DFT results

1. CaPu(PO4)2 (C2/m): r²SCAN+U electron occupation of the 2p subshell per oxygen atom 5.0, DOS-weighted average of E − E_VBM over occupied O 2p states -2.87 eV
2. K3Pu(BO3)2 (C2/m): r²SCAN+U μ_Pu 4.44 Bohr magnetons
3. Na6PtAs2 (sodium platinum arsenide) (R-3m): r²SCAN + SOC VB spin splitting 0.00 meV, valence-band spin-splitting coefficient α 0.00 eV Å, CB spin splitting 0.00 meV, coefficient α of the linear-in-k spin splitting in the conduction band 0.00 eV Å
4. intermetallic LiSrBi (Pnma): r²SCAN shifted to the HSE06 gap + SOC calculated absorption threshold measured from the band-gap energy 0.44 eV, direct-transition absorption onset at α = 10 × 10⁴ cm⁻¹ 1.76 eV, direct contribution to the absorption coefficient at 589 nm 20 per μm, photovoltaic efficiency limit of a 0.5 μm film from direct optical transitions 13.0 %
5. AgPdInF6 (silver palladium indium fluoride) (P42nm): r2SCAN meta-GGA calculated density 5.41 g cm⁻³
6. Ca2RhSi3 (calcium rhodium silicide) (Fmmm): r2SCAN meta-GGA Fermi-level DOS projected onto Ca 3d orbitals (per eV per Ca atom) 0.32, Fermi-level DOS projected onto Rh 4d orbitals (per eV per Rh atom) 0.66, Fermi-level DOS projected onto Si 3p orbitals (per eV per Si atom) 0.50
7. La6Zn23Ge (lanthanum zinc germanide) (Fm-3m): r2SCAN meta-GGA V/N 19.0 A^3/atom
8. CuS3I (P1): r²SCAN+rVV10 m*_DOS,h 3.6 m0, N_V (300 K) 1.7e+20 cm⁻³, E(VB) − E(VB−1) 0.18 eV
9. Ti2MnFeIr2Ga2 (P-4m2): r²SCAN + SOC magnetocrystalline anisotropy K -6.99 MJ/m³, MAE -2.5 meV per magnetic atom, spin magnetization μ₀M 0.18 T
10. NpO2Br2 (I4/mmm): r²SCAN+rVV10 m_h* (ab plane) 1.5 m0, c-axis hole effective mass 1.7 m0
11. RbPo (Pbam): r²SCAN + SOC VB spin splitting 0.00 meV, valence-band spin-splitting coefficient α 0.00 eV Å, CB spin splitting 0.00 meV, coefficient α of the linear-in-k spin splitting in the conduction band 0.00 eV Å
12. Hf3B3C (Cmcm): r2SCAN meta-GGA ε″ (interband, 0.5 eV) 21, ε″ (interband, 0.75 eV) 19, ε″ (interband, 1 eV) 20, ε″ (interband, 1.25 eV) 24, ε″ (interband, 1.5 eV) 22, ε″ (interband, 2 eV) 17